First-principles data

Within ωB97M-V//r2SCAN+rVV10, the reaction Sn(NH2)4* → Sn vacancy + Sn(NH2)4(g) at a top Sn atom (originally bonded to 5 O and 1 F) on fluorinated (110) face of rutile-phase SnO2 carrying 9.3 fluorine atoms per square nanometer (A = 1.29 nm² per surface cell) (remark: not checked against measurements; a state is an ion pair, not a neutral adsorbed molecule; a state may be metastable; sensitive to the slab's thickness) is found to have an E_des(etch product) of 4.10 eV.
one additional Ar atom incorporated in an amorphous TaN matrix (in one cell, at the most stable site, with nearby atoms N 2.69, N 2.74, N 2.74, N 2.75, N 2.78, N 2.80, Ta 2.93, Ta 2.94, Ta 2.98, N 3.09, Ta 3.09, Ta 3.10, Ta 3.13, Ta 3.35, Ta 3.36, Ta 3.42 Å away, without zero-point energy) was studied in RPBE on rescaled r2SCAN geometries (remark: not checked against measurements; a most stable site has a host atom moved to another place, and a lower one may have been missed; a learned potential made the glass), where its solution energy at the most stable site per atom, from Ar gas equals 4.39 eV.